Within ωB97M-V/SMD//B3LYP-D4, the third intermediate in the aqueous cleavage of the Si-N bond of SiH(NH2)2-NHSiH3 (a cluster model of hydrogen-rich nitride or polysilazane) by water (3 further explicit waters, in pure water, associative path; at this point: adduct) is found to have a Wiberg bond order between the central Si and the leaving N of 0.36, an IAO partial charge of the central Si of 1.50 e, a leaving N atom charge (IAO) of -0.94 e and a new-bond Si–O Wiberg index of 0.90.

Within rev-vdW-DF2//r2SCAN+rVV10, the reaction GeCl2(g) → GeCl2* (addition to dangling bonds; the Ge atom bridges the two sites) at the two atoms of the upper terrace's last dimer (bare Si and bare Si) on otherwise hydrogen-terminated Si(001) 2x1 surface with rebonded SB-type steps (surface supercell of 4.73 nm²) (remark: not checked against measurements) is found to have a reaction energy relative to the separated reactants of -1.53 eV.

Within scalar-relativistic ωB97M-V, the isolated neutral Be–Sn diatomic system (ΔE = E_pair − ΣE_atom, lowest electronic state identified) (remark: not checked against measurements) is found to have an interaction energy ΔE_int at 0.125 Å of 9143.2 eV, an interaction energy ΔE_int at 0.15 Å of 6664.7 eV, an interaction energy ΔE_int at 0.2 Å of 3959.2 eV, an interaction energy ΔE_int at 0.25 Å of 2515.9 eV, an interaction energy ΔE_int at 0.3 Å of 1660.4 eV and an interaction energy ΔE_int at 0.35 Å of 1138.9 eV.

Ca-substituted Pbca HfO2 (antipolar orthorhombic), Ca/(all cations) = 3.12%, compensating O vacancy site fraction = 1.56% (epitaxially strained to the (111) plane of the polar phase at -3% biaxial strain, in its own lowest-energy orientation, single Hf31CaO63 SQS) was studied in HSE06 on r2SCAN+rVV10 geometries (remark: not checked against measurements), where its highest occupied state relative to that of the polar Pca2_1 film (anion alignment) equals -0.12 eV and its lowest unoccupied level relative to that of the polar Pca21 film, aligned at the anions equals 0.07 eV.